HSE06+D3 run on ordered GaTe0.75Se0.25 (space group P3m1), +1.5% shear strain between [0001] and [11-20] (remark: without LO-TO splitting) finished: top zone-centre optical mode = 294 cm⁻¹
DFT-PBEsol run on GaSrH5 (space group F-43m), on the lattice of BaGaH5 (remark: without LO-TO splitting) finished: top zone-centre optical mode = 1748 cm⁻¹
PET-OMat-S (machine-learned potential) run on costibite (cobalt antimony sulfide) (remark: without LO-TO splitting) finished: top zone-centre optical mode = 332 cm⁻¹
DFT-PBEsol run on Rb4TeSe (space group P4/mmm) (remark: doubtful) finished: directional harmonic mean hole mass ⟨1/mh*⟩⁻¹ = 2.395 m_e